| Formula | Case | Method | Remark | Surface work function at 15.3 adsorbates/nm² [eV] | Mean Bader charge per adsorbate at 15.3 per nm² [e] | Surface work function at 17.5 adsorbates/nm² [eV] | Mean Bader charge per adsorbate at 17.5 per nm² [e] | Surface work function at 18.6 adsorbates/nm² [eV] | Mean Bader charge per adsorbate at 18.6 per nm² [e] |
|---|---|---|---|---|---|---|---|---|---|
| F* adlayer on Si-terminated ZrSi2(021) (cell axes c < a < b) | in-plane cell area 0.92 nm² | rev-vdW-DF2 | the surface itself rearranges; may be far too high, as forms that rebuild the surface were set aside | 5.99 | -0.85 | 5.92 | -0.84 | 6.24 | -0.84 |